{"compound": "amorphous InGaZnO4", "system": "O atom (bonded to 2 Ga and 1 Zn; 1.68 Å from the defect) at interstitial H (charge -1; as a hydroxyl; nearest metals Zn at 2.6 Å, Ga at 2.7 Å, In at 2.7 Å, Zn at 2.8 Å and Ga at 2.8 Å)", "method": "r2SCAN meta-GGA", "remark": "not checked against measurements; a learned potential made the glass; metals trap two of the electrons, and in HSE06 such forms are almost never as stable as charge +1; without the cell's charged background, about 0.2 eV higher per unit of positive charge; with the core hole its sign may differ", "initial-state O 1s binding-energy shift (relative to its element's mean in the defect-free film) [eV]": 0.24, "initial-state O 1s binding-energy shift (relative to the same atom without the defect) [eV]": 0.26}